Q: What does DFT-PBE give for the (0001) surface of D019 WCo3 in P63/mmc (8.2 Å film)?
A: The magnetic moment per atom is 0.33 μB per atom.

Q: What does DFT-PBE give for a neutral interstitial fluorine atom in CoV2O6 (cobalt(II) metavanadate) in C2/m, #12 (27 atoms per supercell)?
A: The total magnetization of the cell is 10 μ_B and the maximum local spin moment is 2.604 μ_B.

Task: estimate the DFT-PBE result for a neutral interstitial hydrogen atom in zinc aluminate spinel (28-atom simulation cell, with respect to the elemental phases) (remark: doubtful: it includes the strain energy of another functional's geometry).
Answer: defect formation enthalpy ΔHf 3.04 eV

Task: estimate the DFT-PBE result for a neutral sulfur-site vacancy (next to 4 Mo) in Mo6SbS8 in R-3, #148 (30-atom simulation cell, with respect to the elemental phases) (remark: doubtful: it includes the strain energy of another functional's geometry).
Answer: defect formation enthalpy ΔHf 1.36 eV

Q: What does MACE-MPA-0 (machine-learned potential) give for oxygen at the nitrogen position (site 3 of 4) in Ta5NbN6 in Pmm2, #25 (sublattice concentration 1/12)?
A: The substitution energy E_sub is -0.34 eV.

Task: estimate the DFT-r2SCAN result for hafnium at the scandium position in Sc4Ir7Si6 in Im-3m, #229 (sublattice concentration 1/8).
Answer: substitution energy E_sub 0.17 eV

Q: What does DFT (LDA) give for Mg2CdZnO4 in P3m1, #156 (remark: without LO-TO splitting)?
A: The ω_max(Γ) is 638 cm⁻¹.

Q: What does SevenNet-0 (machine-learned potential) give for PbCdSeTe in R3m, #160?
A: The single-crystal elastic constant C44 is 18.71 GPa, the polycrystalline Poisson's ratio ν (Hill average) is 0.349, the aggregate compressional wave velocity VP is 2.921 km/s, the vt (polycrystal) is 1.406 km/s and the Debye temperature from elastic constants is 153.0 K.